DFT results

Calculations on GdBi11Ge12Te36 (#150) with r²SCAN+rVV10 yield a cell volume per atom of 34.1 Å³/atom. With r2SCAN, we obtain for PbLaRhTiO6 (#146) a cell volume per atom of 12.2 Å³/atom. With r2SCAN, we obtain for Co2Ni2Pt5 (#139) a cell volume per atom of 13.5 Å³/atom. With r2SCAN, we obtain for Au2TiAl (Fm-3m) a formation energy per atom of -0.46 eV/atom. Calculations on Ca6Cd2As2S5 (R-3m) with r²SCAN+rVV10 yield a K0 of 60 GPa. With r2SCAN, we obtain for Mg2FeMoN4 (#7) a cell volume per atom of 12.5 Å³/atom. With r2SCAN, we obtain for Ca4Rh3H12 (#229) a net magnetization of 0.00 μB/atom. With r2SCAN, we obtain for the (001) surface of LuZnGaO4 (#10) an E_vac − E_VBM of 6.67 eV.